Simulation summary

| formula | symmetry | case | measured | method | remark | ΔE<sub>f</sub> [eV per atom] |
|---|---|---|---|---|---|---|
| SnSi<sub>4</sub>GeC<sub>4</sub> | Cm | - | - | PET-OMAD-S (machine-learned potential) | - | 0.2 |
| pyrite-type PtBi<sub>2</sub> | - | - | - | DFT (PBEsol) | - | -0.2 |
| MgCd<sub>2</sub>ZnTe<sub>4</sub> | I-4 | - | - | DFT (PBE) | - | -0.6 |
| Ta<sub>2</sub>NbWO<sub>8</sub> | Pmmm | - | - | DFT (PBEsol) | - | -2.5 |
| In<sub>2</sub>Ga<sub>4</sub>AsSb<sub>5</sub> | Pm | - | - | PET-MAD-S 1.6 (machine-learned potential) | - | -0.2 |
| HfZrC<sub>2</sub> | R-3m | - | - | DFT (PBE) | - | -1.0 |
| Sr<sub>2</sub>PdO<sub>3</sub> | Immm | - | - | DFT (r2SCAN) | - | -2.3 |
| Co<sub>2</sub>Al<sub>5</sub> | C2/m | - | Co2Al5 (ε, P63/mmc): formation enthalpy -294 kJ/mol, or -0.435 eV/atom | WC | doubtful: it includes the strain energy of another functional's geometry | -0.3 |
| ScInN<sub>2</sub> | Cm | - | - | DFT (PBEsol) | - | -0.9 |
| VCoSi | Pnma | - | - | MACE-MPA-0 (machine-learned potential) | - | -0.6 |
| FeTeSe | Pmn21 | - | - | DFT (r2SCAN) | doubtful: it includes the strain energy of another functional's geometry | -0.2 |
| NiSe | P4/nmm | freestanding sheet, thickness 1 layer | - | optB86b-vdW | doubtful: it includes the strain energy of another functional's geometry | -0.1 |
| B1 ScN | - | - | formation enthalpy -284.5 kJ/mol, or -1.474 eV/atom (single crystal, 298 K) | revPBE | doubtful: it includes the strain energy of another functional's geometry | -1.8 |
| NiAl2 | P21/m | - | - | optB88-vdW | doubtful: it includes the strain energy of another functional's geometry | -0.3 |
| CdHg<sub>5</sub>Se<sub>6</sub> | Pm | - | - | DFT (r2SCAN) | doubtful: it includes the strain energy of another functional's geometry | -0.3 |
| HfTiN<sub>2</sub> | P-3m1 | - | - | DFT (r2SCAN) | doubtful: it includes the strain energy of another functional's geometry | -1.7 |